DFT results

Crystal, Space group, Case, Theory, E_vac − E_CBM [eV]
WTiO4, P21212, "(100) surface, 9.3 Å film", DFT (LDA), 5.47
KCuCl2, -, "(11-20)-oriented film, about 10 Å thick (on the ordered crystal's own axes), with Rb for the outermost K", DFT (r2SCAN), 1.77